Calculations on Fe_Ga in ordered Ga0.5Al0.5N (space group Pmn2_1) (1 in every 8 substituted) with PBEsol yield a computed largest eigenvalue gap in the neighborhood of the Fermi level of 1.006 eV and a computed E_LUMO − E_HOMO of 1.006 eV.
Calculations on ZnSnO3 (space group R32) with HSE06@PBE yield a computed largest eigenvalue gap in the neighborhood of the Fermi level of 2.986 eV and a computed E_LUMO − E_HOMO of 2.986 eV. Experiment gives ZnSnO3 (phase not stated) a band gap of 3.5 eV (1e+20 carriers per cm³).